MgTi2O4 (Fd-3m); PBEsol+DMFT; largest lasting moment of a d shell in the paramagnet 0.396 μB; largest instantaneous moment of a d shell 1.347 μB; mass enhancement of the quasiparticles 1.731